DFT results

A C atom (bonded to 3 Si at 1.77 to 1.79 Å; 2.2 Å from the defect's centre; 0.7 Å into the 4H-SiC from the interface) at a Si vacancy with added 2 H (charge -2; 2.2 Å into the 4H-SiC from the interface) in a stack of 4H-SiC(11-20) with an overlayer of SiO2 was studied in r2SCAN ΔSCF on HSE06 geometries (remark: atoms' shifts narrowly missed their lab check; one small model of the interface), where its core-level C 1s binding-energy shift (relative to the mean line inside the 4H-SiC without the defect) equals -2.61 eV.